Simulation summary

amorphous SiO2 with 4.1 OH per nm², band of the antisymmetric C-H stretch of CH2 bonded to two C (mixed with the antisymmetric C-H stretch of CH2 bonded to C and Si; one mode per cell) at the reacting site after the step O-H* + Si(nPr)(OMe)3 → O-Si(nPr)(OMe)2* + MeOH, 1.5 nm² cell by r2SCAN+rVV10 (remark: not checked against measurements; one small patch, and a learned potential made the glass; the product may have lower forms) -> out-of-plane IR intensity per cell 5.0 km/mol
clean Si(001)-2×1, band of the wag of SiH2 bonded to C and Ge (mixed with the rock of CH3 bonded to Si; one mode per cell) at the reacting site after the step SiH3CH3(g) → SiH2CH3* + H* (at the two atoms of one dimer (bare Si and bare Ge)), 2.4 nm² cell by r2SCAN+rVV10 (remark: not checked against measurements; this method's intensities are noisy on Si and Ge, and weak ones by twofold or more; the product may have lower forms) -> out-of-plane IR intensity per cell 6.8 km/mol
β-phase Si3N4 (0001) surface with areal densities of 6.0 NH2/nm² and 6.0 NH/nm², band of the rock of NH2 bonded to Si (mixed with the Si-N stretch of NH2 bonded to Si; motion of the slab's own bonds; the higher in wavenumber of 2 such; 6 modes per cell) at the reacting site after the step N-MoF5* + NH3 → N-MoF4(NH2)* + HF (earlier: MoF6 binds at N-H and loses F as HF; one surface proton had also moved), 1.5 nm² surface cell by PBEsol (remark: not checked against measurements; the product may have lower forms; less sure, as it couples to atoms that were held; rough, from few k-points) -> in-plane infrared intensity Ix + Iy per cell 660 km/mol
hydroxyl-terminated α-Al2O3(0001) (15.3 μ-OH/nm²), band of the O-H stretch of hydrogen-bonded OH bonded to two Al (one mode per cell) at the reacting site before the step O-H* + SiMe3Cl → O-SiMe3* + HCl, 1.4 nm² surface cell by PBEsol (remark: not checked against measurements) -> out-of-plane IR intensity per cell 0.2 km/mol